Calculated properties

rev-vdW-DF2 run on HiPr-amd adsorbed on Si-terminated NiSi2(111), HiPr-amd: N,N'-diisopropylacetamidine finished: zero-point energy change on adsorption = 0.07 eV, net Bader charge on the adsorbate = -0.11 e, work function change on adsorption (one adsorbate per 1.54 nm²) = -1.39 eV, highest harmonic wavenumber of the adsorbate = 3170 cm-1